Computed values

crystal  case  method  remark  mean differential reaction energy over the range from zero to this coverage [eV]
initially bare Si(111), with adatoms and rest atoms (2×2), after adsorbing 3.9 F per nm²  reaction HF(g) → F(surface) + 1/2 H2(g), 1.53 nm² cell  RPBE//r2SCAN+rVV10  r2SCAN+rVV10 missed its lab check on metals  -1.70
initially bare 4H-SiC(11-20), after adsorbing 1.9 Br per nm²  reaction HBr(g) → Br(surface) + 1/2 H2(g), 1.07 nm² cell  rev-vdW-DF2//r2SCAN+rVV10  r2SCAN+rVV10 missed its lab check on metals  -1.39
otherwise bare (10-10) surface of β-Si<sub>3</sub>N<sub>4</sub> with 1.5 H adatoms per nm²  reaction 1/2 H2(g) → H(surface), 1.32 nm² supercell  HSE06//r2SCAN+rVV10  not checked against measurements  -1.65